Within ωB97X-D3(BJ), gaseous InMe3(PMe3)⁺ (doublet, cation of: trimethyl(trimethylphosphine)indium) is found to have a maximum bond angle θ(C-In-P) of 107 deg.